Within optB88-vdW, monoclinic niobium(IV) telluride is found to have a N(E) within ~0.4 eV of EF of 0.473 states/eV per atom.

Within HSE06, Mn₃Ir₂Pt₁₀Ga (space group Pmm2, no. 25) (near configuration) is found to have a N(E) within ~0.4 eV of EF of 0.464 states/eV per atom, a spin polarization ratio near the Fermi energy of 10.20 %, a M_tot per cell of 14.18 Bohr magnetons and a largest local magnetic moment (spin contribution) of 4.342 Bohr magnetons.

A neutral Ba vacancy in BaYCo2O5 (space group P4/mmm) (36-atom cell) was studied in optPBE-vdW, where its N(E) within ~0.4 eV of EF equals 0.679 states/eV per atom, its spin polarization ratio near the Fermi energy equals -40.06 %, its M_tot per cell equals 9.559 Bohr magnetons and its largest local magnetic moment (spin contribution) equals 1.027 Bohr magnetons.

Within TM, a Mg atom occupying a Fe lattice site (Mg_Fe) in L12 FePt₃ (substitution level 1/8) (remark: not the ground state) is found to have a N(E) within ~0.4 eV of EF of 0.892 states/eV per atom, a spin polarization ratio near the Fermi energy of -27.75 %, a M_tot per cell of 30.47 Bohr magnetons and a largest local magnetic moment (spin contribution) of 3.273 Bohr magnetons.